Calculated properties

Compound; Symmetry; Theory; Effective mass of electrons [m₀]
Al3GaP3Sb; Amm2; r2SCAN meta-GGA; 0.31